crystal & symmetry & method & remark & bulk-to-shear modulus ratio & v$_l$ [km s⁻¹] & transverse speed of sound [km s⁻¹] & average sound velocity [km s⁻¹] & θ$_D$ [K] & amorphous limit of the lattice thermal conductivity [W/mK] \\
\hline
rhombohedral Au$_2$Ag$_3$Mg & R32 & r²SCAN & metallic, and in good metals electrons carry most of the heat & 3.57 & 3.56 & 1.61 & 1.81 & 208 & 0.56 \\
Y2OI3 & C2/m & r2SCAN+rVV10 & - & 1.70 & 2.61 & 1.50 & 1.67 & 156 & 0.31 \\
CsBa(CO3)F & P-6m2 & r²SCAN & - & 2.44 & 3.90 & 2.01 & 2.25 & 248 & 0.60 \\
orthorhombic In$_4$Ni$_2$Tb$_5$ & Pbam & r²SCAN & metallic, and in good metals electrons carry most of the heat & 1.87 & 3.72 & 2.08 & 2.32 & 241 & 0.54 \\
CaV4O10 & Pmm2 & r2SCAN+U & - & 1.71 & 5.62 & 3.22 & 3.58 & 453 & 1.2 \\
monoclinic Au$_6$Cu$_2$Pd & C2/m & r²SCAN & metallic, and in good metals electrons carry most of the heat & 5.43 & 3.47 & 1.34 & 1.51 & 179 & 0.54 \\
monoclinic MoV$_3$S$_8$ & Cm & r2SCAN+rVV10 & metallic, and in good metals electrons carry most of the heat & 1.57 & 4.94 & 2.90 & 3.21 & 368 & 0.88 \\
Ba4(HF2)(PF6)3F4 & P-1 & r²SCAN & - & 2.11 & 3.51 & 1.89 & 2.11 & 261 & 0.70 \\
tetragonal AgCu$_9$ & P4/mmm & r²SCAN & metallic, and in good metals electrons carry most of the heat & 2.99 & 4.87 & 2.34 & 2.64 & 342 & 1.0 \\
tetragonal Ga$_3$AgPd$_4$Sr$_2$ & P-4m2 & r²SCAN & metallic, and in good metals electrons carry most of the heat & 5.19 & 3.79 & 1.48 & 1.68 & 184 & 0.51 \\
cubic GaAgLa$_2$ & Fm-3m & r²SCAN & metallic, and in good metals electrons carry most of the heat & 2.88 & 3.39 & 1.65 & 1.85 & 183 & 0.41 \\
double perovskite IrCuSr$_2$O$_6$ & - & r²SCAN & - & 2.51 & 5.46 & 2.79 & 3.12 & 403 & 1.2 \\
cubic ZnCuSc$_2$ & Fm-3m & r²SCAN & metallic, and in good metals electrons carry most of the heat & 1.90 & 5.44 & 3.02 & 3.37 & 384 & 0.94 \\
triclinic C$_8$H$_8$EuNO$_9$ & P-1 & r2SCAN+rVV10 & - & 2.34 & 4.18 & 2.18 & 2.44 & 340 & 1.0 \\
monoclinic Al$_2$Ni$_4$Ca$_3$ & C2/m & r²SCAN & metallic, and in good metals electrons carry most of the heat & 2.37 & 5.17 & 2.68 & 3.00 & 336 & 0.83 \\
tetragonal Ga$_3$Ni$_{12}$Nb & P4/mmm & r²SCAN & metallic, and in good metals electrons carry most of the heat & 2.17 & 6.06 & 3.24 & 3.62 & 480 & 1.4 \\